First-principles data

Calculations on AuNiSn in P6̄2m, No. 189 (under biaxial strain of -0.8% in the (112̄0) plane) with GGA-PBEsol yield an average volume per atom of 16.4 A^3/atom.